{"compound": "Ti3AlO", "space_group": "Cmcm", "method": "anisotropic Eliashberg theory in r2SCAN", "superconducting temperature by anisotropic Eliashberg theory in r2SCAN [K]": 0.5}
{"compound": "Hf6C", "space_group": "P-3m1", "method": "r2SCAN", "density [g/cm³]": 12.97, "energy above competing phases [meV/atom]": 23, "states at Fermi level [per eV per atom]": 0.57}
{"compound": "silicon(IV) selenide", "space_group": "I-42d", "method": "G0W0@r2SCAN (with r2SCAN's spin-orbit coupling added)", "calculated least direct gap by G0W0 with spin-orbit coupling [eV]": 3.53, "calculated excess of the least direct gap over the band gap by G0W0 with spin-orbit coupling [eV]": 0.00}
{"compound": "layered perovskite Sr2RuO4", "space_group": "I4/mmm", "method": "revTPSS", "largest atomic moment [μB]": 0.62, "magnetisation [T]": 0.00, "size of the spin polarisation at Fermi level [%]": 0.00, "lead of parallel spins over the best other order [meV per magnetic atom]": -22}
{"compound": "wurtzite-derived Mg2PN3", "method": "r2SCAN", "lattice thermal conductivity along a at 300 K by the Boltzmann equation in r2SCAN [W/(m K)]": 22.69, "lattice thermal conductivity along b at 300 K by the Boltzmann equation in r2SCAN [W/(m K)]": 29.11, "lattice thermal conductivity along c at 300 K by the Boltzmann equation in r2SCAN [W/(m K)]": 32.26, "free path beyond which half of the heat is carried at 300 K by the Boltzmann equation in r2SCAN [nm]": 105.6, "mean lattice thermal conductivity with one isotope of each element at 300 K by the Boltzmann equation in r2SCAN [W/(m K)]": 28.73, "share of the heat-carrying phonons' scattering that is by four-phonon collisions at 300 K by the Boltzmann equation in r2SCAN [%]": 5.3}
{"compound": "TaNbO4", "space_group": "I4_1", "method": "MPB, on r2SCAN with the gap of HSE06", "remark": "the shortest wavelength that was tried", "shortest wavelength at which a waveguide's dispersion is anomalous [nm]": 1128}
{"compound": "anhydrous magnesium perchlorate", "space_group": "P2_1/c", "method": "G0W0@r2SCAN, before the exciton", "calculated band gap by G0W0, before the exciton [eV]": 10.10}
{"compound": "magnesium aluminium oxide spinel", "system": "temperature: 300, grain: 20, mass of: Al, mass: 69.7", "method": "Boltzmann equation in r2SCAN, with Al's mass set to 69.7", "share of the lattice thermal conductivity that is tunnelling between modes at 300 K by the Boltzmann equation in r2SCAN, with one element's mass changed [%]": 3.00, "share of the heat-carrying phonons' scattering that is by four-phonon collisions at 300 K by the Boltzmann equation in r2SCAN, with one element's mass changed [%]": 2.0, "free path beyond which half of the heat is carried at 300 K by the Boltzmann equation in r2SCAN, with one element's mass changed [nm]": 156.0, "lattice thermal conductivity along a at 300 K by the Boltzmann equation in r2SCAN, with one element's mass changed [W/(m K)]": 28.67, "lattice thermal conductivity along b at 300 K by the Boltzmann equation in r2SCAN, with one element's mass changed [W/(m K)]": 28.67, "lattice thermal conductivity along c at 300 K by the Boltzmann equation in r2SCAN, with one element's mass changed [W/(m K)]": 28.67}
{"compound": "Ti3Al2O", "space_group": "P4132", "method": "r2SCAN", "net magnetic moment [μB/atom]": 0.00}
{"compound": "Magnéli phase tetravanadium heptoxide", "method": "PBEsol+U", "remark": "without LO-TO splitting", "highest zone-center phonon frequency [cm-1]": 724}
{"compound": "RbZnAuS2", "space_group": "Cccm", "system": "temperature: 300", "method": "r2SCAN", "lattice thermal conductivity in its best direction at 300 K by the Boltzmann equation in r2SCAN [W/(m K)]": 1.15, "mean lattice thermal conductivity with one isotope of each element at 300 K by the Boltzmann equation in r2SCAN [W/(m K)]": 0.84, "share of the heat-carrying phonons' scattering that is by four-phonon collisions at 300 K by the Boltzmann equation in r2SCAN [%]": 20.6, "free path beyond which half of the heat is carried at 300 K by the Boltzmann equation in r2SCAN [nm]": 4.2, "lattice thermal conductivity along a at 300 K by the Boltzmann equation in r2SCAN [W/(m K)]": 0.99, "lattice thermal conductivity along b at 300 K by the Boltzmann equation in r2SCAN [W/(m K)]": 0.36}
{"compound": "chromium(IV) oxide", "space_group": "Pnma", "method": "HSE06, harmonic", "mean frequency of O's phonons by HSE06 [cm⁻¹]": 494}